First-principles data

GaAgMg2Te3Se in Cc | MS1 | direction-averaged hole mass m_h (harmonic mean) 0.313 m_0